DFT results

## Y2NiPdAs2 in Pmc21
GGA-PBEsol results
remark: doubtful: the cell and its end members may not have kept one structure
mixing enthalpy with respect to Pnma YPdAs and Pnma YNiAs: 30.38 meV per atom